{"compound": "β-ZrF₄ (100) surface", "system": "reaction Zr* + 4 F* + 4 CH4(g) → Zr vacancy + Zr(CH3)4(g) + 4 HF(g) at a top Zr atom (originally bonded to 6 F), 1.54 nm² surface cell", "method": "r2SCAN+rVV10", "remark": "this method missed its lab check on which materials etch", "overall reaction energy per atom removed [eV]": 13.46}